Calculated properties

formula; space group; case; theory; Seebeck coefficient with 10¹⁹ holes per cm³ at 600 K from the bands alone [μV/K]; conductivity mass with 10¹⁹ holes per cm³ at 600 K [mₑ]; complexity factor with 10¹⁹ holes per cm³ at 600 K; peak power factor with holes at 600 K for 10 fs [μW/(cm K²)]; peak power factor with holes at 600 K for 10 fs along the best axis [μW/(cm K²)]; ratio of the best axis's peak power factor with holes at 600 K to the worst axis's at that doping
WAuCuTe4; I222; temperature: 600, bands: hse06, doping: 19; Boltzmann transport at a constant relaxation time (r²SCAN's bands fitted to HSE06's, with spin-orbit coupling); 387; 0.58; 2.3; 17.7; 29.4; 43.4